Computed values

Calculations on monoclinic Re2Mo2SSe7 (space group Cm, no. 8) (under uniaxial strain of +1.6% in the [001] direction) with r²SCAN+rVV10 yield a theoretical band gap of 0.00 eV.